When gaseous TeO3⁺ (doublet, cation of: tellurium trioxide) is calculated with ωB97X-D3(BJ), the E$_{ZPE}$ is 0.159 eV. We ran ωB97X-D3(BJ) on gaseous SnCl3(StBu)⁺ (doublet, cation of: (tert-butanethiolato)trichlorotin) and found that its E$_{ZPE}$ is 3.476 eV. When gaseous Nb(NtBu)(OH)2 (name: (tert-butylimido)dihydroxoniobium) is calculated with ωB97X-D3(BJ), the E$_{ZPE}$ is 4.154 eV. We ran ωB97X-D3(BJ) on gaseous IrBr(CO)2⁻ (doublet, anion of: bromodicarbonyliridium) and found that its E$_{ZPE}$ is 0.450 eV, its ω$_{min}$ (harmonic) is 24 cm-1 and its largest harmonic wavenumber is 2018 cm-1. We ran ωB97X-D3(BJ) on gaseous SeMe2 (name: dimethylselenium) and found that its E$_{ZPE}$ is 2.045 eV. We ran ωB97X-D3(BJ) on gaseous WOCl4(PMe3) (name: tetrachlorooxo(trimethylphosphine)tungsten) and found that its E$_{ZPE}$ is 3.412 eV. When gaseous HfMeF2⁺ (singlet, cation of: difluoro(methyl)hafnium) is calculated with ωB97X-D3(BJ), the E$_{ZPE}$ is 1.052 eV, the ω$_{min}$ (harmonic) is 113 cm-1 and the largest harmonic wavenumber is 3118 cm-1. We ran ωB97X-D3(BJ) on gaseous TaMeCl4⁻ (doublet, anion of: tetrachloro(methyl)tantalum) and found that its E$_{ZPE}$ is 1.080 eV. When gaseous TaMeCl2 (name: dichloro(methyl)tantalum) is calculated with ωB97X-D3(BJ) (remark: a ground state's spin is unsure), the E$_{ZPE}$ is 1.001 eV, the ω$_{min}$ (harmonic) is 61 cm-1 and the largest harmonic wavenumber is 3107 cm-1. When gaseous Co(NH2)(chd) (name: amido(1,3-cyclohexadiene)cobalt) is calculated with ωB97X-D3(BJ) (remark: a ground state's spin is unsure), the E$_{ZPE}$ is 4.067 eV. When gaseous AlMe(hfac)⁺ (singlet, cation of: (hexafluoroacetylacetonato)(methyl)aluminium) is calculated with ωB97X-D3(BJ), the E$_{ZPE}$ is 2.878 eV. We ran ωB97X-D3(BJ) on gaseous IrOCl3 (name: trichlorooxoiridium) and found that its E$_{ZPE}$ is 0.191 eV, its ω$_{min}$ (harmonic) is 78 cm-1 and its largest harmonic wavenumber is 1045 cm-1. We ran ωB97X-D3(BJ) on gaseous WClBr3 (name: tribromochlorotungsten) and found that its E$_{ZPE}$ is 0.101 eV, its ω$_{min}$ (harmonic) is 56 cm-1 and its largest harmonic wavenumber is 422 cm-1. When gaseous Mo(EtCp)(CO)2 (name: dicarbonyl(ethylcyclopentadienyl)molybdenum) is calculated with ωB97X-D3(BJ), the E$_{ZPE}$ is 4.316 eV. When gaseous SI2⁻ (doublet, anion of: sulfur diiodide) is calculated with ωB97X-D3(BJ), the E$_{ZPE}$ is 0.034 eV. We ran ωB97X-D3(BJ) on gaseous SiH2Br2⁺ (doublet, cation of: dibromosilane) and found that its E$_{ZPE}$ is 0.525 eV, its ω$_{min}$ (harmonic) is 158 cm-1 and its largest harmonic wavenumber is 2386 cm-1. When gaseous ZrF4(NMe3)⁻ (doublet, anion of: tetrafluoro(trimethylamine)zirconium) is calculated with ωB97X-D3(BJ) (remark: the ion is at best metastable), the E$_{ZPE}$ is 3.536 eV. We ran ωB97X-D3(BJ) on gaseous InH2(SMe)⁺ (doublet, cation of: dihydrido(methanethiolato)indium) and found that its E$_{ZPE}$ is 1.380 eV, its ω$_{min}$ (harmonic) is 58 cm-1 and its largest harmonic wavenumber is 3192 cm-1. We ran ωB97X-D3(BJ) on gaseous BOCl (name: chlorooxoboron) and found that its E$_{ZPE}$ is 0.223 eV. We ran ωB97X-D3(BJ) on gaseous GeH2(vinyl)⁻ (singlet, anion of: dihydrido(vinyl)germanium) and found that its E$_{ZPE}$ is 1.480 eV, its ω$_{min}$ (harmonic) is 156 cm-1 and its largest harmonic wavenumber is 3158 cm-1. When gaseous ZrCp(NH2)3 (name: triamido(cyclopentadienyl)zirconium) is calculated with ωB97X-D3(BJ), the E$_{ZPE}$ is 4.335 eV. We ran ωB97X-D3(BJ) on gaseous SiF3(Me-amd)⁻ (doublet, anion of: (N,N'-dimethylacetamidinato)trifluorosilane) (remark: the ion is at best metastable) and found that its E$_{ZPE}$ is 3.790 eV. When gaseous FeBr(CO)3⁻ (triplet, anion of: bromotricarbonyliron) is calculated with ωB97X-D3(BJ), the E$_{ZPE}$ is 0.663 eV, the ω$_{min}$ (harmonic) is 50 cm-1 and the largest harmonic wavenumber is 2090 cm-1. We ran ωB97X-D3(BJ) on gaseous Sb(vinyl)3⁺ (doublet, rearranged, cation of: trivinylantimony) and found that its E$_{ZPE}$ is 3.516 eV. When gaseous ZrI2 (name: zirconium diiodide) is calculated with ωB97X-D3(BJ), the E$_{ZPE}$ is 0.030 eV. When gaseous IrF6⁻ (triplet, anion of: iridium hexafluoride) is calculated with ωB97X-D3(BJ), the E$_{ZPE}$ is 0.367 eV, the ω$_{min}$ (harmonic) is 189 cm-1 and the largest harmonic wavenumber is 685 cm-1. When gaseous Mg(O2CH) (name: (formato)magnesium) is calculated with ωB97X-D3(BJ), the E$_{ZPE}$ is 0.644 eV, the ω$_{min}$ (harmonic) is 264 cm-1 and the largest harmonic wavenumber is 3072 cm-1. When gaseous SnH(NMe2)2⁻ (singlet, anion of: bis(dimethylamido)hydridotin) is calculated with ωB97X-D3(BJ), the E$_{ZPE}$ is 4.547 eV. When gaseous In(EtCp)Me2 (name: (ethylcyclopentadienyl)dimethylindium) is calculated with ωB97X-D3(BJ), the E$_{ZPE}$ is 5.762 eV. When gaseous Sn(OH)(acac)⁺ (doublet, cation of: (acetylacetonato)(hydroxo)tin) is calculated with ωB97X-D3(BJ), the E$_{ZPE}$ is 3.380 eV. We ran ωB97X-D3(BJ) on gaseous SiFI3 (name: fluorotriiodosilane) and found that its E$_{ZPE}$ is 0.172 eV, its ω$_{min}$ (harmonic) is 73 cm-1 and its largest harmonic wavenumber is 907 cm-1. When gaseous GaMe2(OEt)⁺ (doublet, cation of: ethoxodimethylgallium) is calculated with ωB97X-D3(BJ), the E$_{ZPE}$ is 3.801 eV.